Computed values

With HISS, we obtain for a neutral F self-interstitial in RbHgGaF6 (P312) (periodic cell with 27 atoms) a calculated max. energy gap near EF of 4.909 eV, a calculated highest occupied to lowest unoccupied eigenvalue gap of 0.728 eV, a net μ_spin per cell of 1 μB and a maximum spin magnetic moment on a single atom of 0.590 μB.

Calculations on S replacing Se in NaGdSe2 (R-3m) (doped with 25% sulfur) with DFT (LDA) yield a net μ_spin per cell of 14 μB and a maximum spin magnetic moment on a single atom of 6.904 μB.

With PET-MAD-S 1.6 (machine-learned potential), we obtain for SnAs4S7 (Cm) (remark: doubtful: it relaxed to a cell whose proportions differ from the given one's by over 8%) a volume per atom of 25 Å³/atom.

Calculations on a neutral Hf vacancy defect in calcium hafnate (Imma) (periodic cell with 30 atoms) with DFT (PBEsol) yield a net μ_spin per cell of 4 μB and a maximum spin magnetic moment on a single atom of 0.490 μB.

With HISS, we obtain for the (001) surface plane of TiMoSi (Pnma) (slab thickness = 8.0 Å) (remark: doubtful: it includes the strain energy of another functional's geometry) a γ_surf of 2.8 J/m2.

With hybrid DFT (HSE06), we obtain for Al replacing Ti in BaSrTiSe4 (P2_1/m) (1 out of 4) (remark: doubtful) a substitution energy of 2.0 eV.

With DFT (PBEsol), we obtain for Ag replacing Rh in IrRhZnAl (F-43m) (1 out of 8) an electronic DOS in a window of about ±0.4 eV centered on the Fermi energy of 0.266 states/eV per atom.

Calculations on CoPt2Cu4 (Immm) with r2SCAN+rVV10 yield an electronic DOS in a window of about ±0.2 eV centered on the Fermi energy of 0.405 states/eV per atom, a spin polarization near the Fermi level of -14.67 % and a maximum spin magnetic moment on a single atom of 2.097 μB.